DFT results

rVV10 run on TiSn2S2Se4 [Cm], I substituting for Se (site 1 of 4), 1 in 12 finished: density of electronic states g(E) within roughly 0.4 eV on either side of the Fermi level = 0.277 states/eV per atom